First-principles data

r²SCAN+rVV10 predicts that the reaction BuNH2 → C4H10N* + H* (by N-H scission, opening one of the surface's Si-O bonds; BuNH2 = butylamine) on methylated amorphous SiO2 (a model of SiOCH), with 2.8 Si-CH3 and 1.4 OH per nm² (1.45 nm² cell) (remark: this method missed its lab check on barriers; a lower path may exist; one patch of a glass that a learned potential made; the slab may have a lower form) has an ETS − EIS, with the adsorbed state as initial state (IS) of 1.57 eV and an energy of the transition state with respect to the separated reactants of 0.52 eV.
rev-vdW-DF2//r²SCAN+rVV10 predicts that the reaction GeH3C4H9(g) → GeH2C4H9* + H* (dissociative adsorption) at the two atoms of one dimer (bare Si and bare Si) on otherwise H-passivated Si(001)-(2 × 1) surface (lateral cell size 2.36 nm²) (remark: r2SCAN+rVV10 missed its lab check on barriers) has an E(TS) − E(adsorbed reactants) of 0.28 eV, a barrier height measured from the separated reactants of -0.37 eV, an Ea,rev of 2.15 eV and an overall reaction barrier, taken as the largest uphill energy difference from any earlier to any later state of 0.28 eV.